Calculations on (CH3)3CNH2-based thermal ALD of rhodium from [Rh(η⁵-C5H5)(1,5-COD)] on Rh(111) (doses: 10 Pa for 2 s then 100 Pa for 10 s, with 5 s purges, cod: 1,5-cyclooctadiene) with a mean-field microkinetic model on RPBE//rev-vdW-DF2 (worse than guessing on published processes) (remark: this model missed its lab check; the model has no sink for the precursor's carbon, so any that stays limits growth; no growth of Rh, with solid C favoured; that may be false, as this functional puts deposition too far uphill) yield a net growth per cycle (GPC) of Rh at 300 °C of 0.00 atoms/nm². Calculations on thermal ALD of RhSi on Si-terminated MnP-type RhSi(011) (axes b < a < c) from Rh(acac)(CO)2, then SiH2I2 (doses: 10 Pa for 2 s then 100 Pa for 10 s, with 5 s purges, acac: acetylacetonate) with a mean-field microkinetic model on optB88-vdW//rev-vdW-DF2 (worse than guessing on published processes) (remark: this model missed its lab check; growth from the precursor alone may be false; the precursor already loosens a ligand as it lands; the model has no sink for the precursor's carbon, so any that stays limits growth; some by-products' volatility is assumed; no growth of RhSi, with solid C favoured; that may be false, as this functional puts deposition too far uphill) yield a net growth per cycle (GPC) of Rh at 100 °C of 0.016 atoms/nm² and a net growth per cycle (GPC) of Si at 100 °C of 0.00 atoms/nm².